{"formula": "ScRhSi", "sg": "Pnma", "case": "(112) face", "xc": "r²SCAN", "work function [eV]": 4.01}
{"formula": "MgTiPt2", "sg": "P4/mmm", "case": "(103) surface", "xc": "r²SCAN", "work function [eV]": 4.22}
{"formula": "V", "sg": "Im-3m", "case": "(110) face", "xc": "r2SCAN+rVV10", "work function [eV]": 4.97, "expt.": "V (Im-3m): work function 4.3 eV (bulk)"}
{"formula": "Ta2Nb3Mo2", "sg": "R-3m", "case": "(11-20) face", "xc": "r²SCAN", "work function [eV]": 4.64}